Computed values

Hf₅Co₄Pd (No. 123) was studied in DFT-LDA, where its total magnetic moment per atom equals 0.13 Bohr magnetons per atom. CeOBiS2 (P4/nmm) was studied in HSE06 hybrid DFT, where its total magnetic moment per atom equals 0.18 Bohr magnetons per atom. A sheet of VTeI (P21/m) (2 layers) was studied in PBEsol+SOC, where its total magnetic moment per atom equals 0.67 Bohr magnetons per atom. MnNi2 (I41/amd) was studied in HSEsol, where its total magnetic moment per atom equals 1.68 Bohr magnetons per atom. Within r2SCAN meta-GGA, a (10-10) film of Ag2CrO2 (about 10 Å thick, with Na for the outermost Ag) is found to have a total magnetic moment per atom of 0.57 Bohr magnetons per atom. Within BEEF-vdW, Ti₂Fe₃Pt₄ (No. 12) is found to have a total magnetic moment per atom of 0.83 Bohr magnetons per atom. Within r2SCAN+rVV10, cobalt(II) tellurite (CoTeO₃) (No. 62) (remark: not the ground state) is found to have a total magnetic moment per atom of 0.60 Bohr magnetons per atom. Ti₂Cu₃Si (101̄0) (No. 194) (4.2 Å slab) was studied in DFT (PBEsol), where its total magnetic moment per atom equals 0.47 Bohr magnetons per atom. NbMoCo4 (P-3m1) was studied in DFT (PBEsol) (remark: doubtful), where its total magnetic moment per atom equals 0.08 Bohr magnetons per atom. Within vdW-DF-C09, a (001) thin film of Fe₂Ir₅Ni₂ (ca. 11 Å thick, in the ordered crystal's own setting, outermost Fe sites occupied by Cu) is found to have a total magnetic moment per atom of 0.31 Bohr magnetons per atom. Mn₄GaC₂As (112̄0) (No. 187) (7.3 Å slab) was studied in HSE06 hybrid DFT, where its total magnetic moment per atom equals 1.43 Bohr magnetons per atom. The (10-10) surface of VAu3 (P63/mmc) (9.9 Å film) was studied in DFT-LDA (remark: not the ground state), where its total magnetic moment per atom equals 0.61 Bohr magnetons per atom.